Formula	System	Method	a-axis lattice constant [Å]	c [Å]	Crystallographic density Dx [g cm⁻³]	Mean NN distance [Å]	Smallest first-neighbour distance of chlorine [Å]	Distance from chlorine to the furthest atom in its first coordination sphere [Å]	experiment
high-temperature hexagonal caesium copper trichloride	at 1.5 GPa	GGA-PBE	7.112	5.925	3.874	2.665	2.442	2.442	CsCuCl3 (α, P63/mmc) at ambient pressure: a = 7.229, c = 6.149 Å (single crystal, 470 K, X-ray diffraction)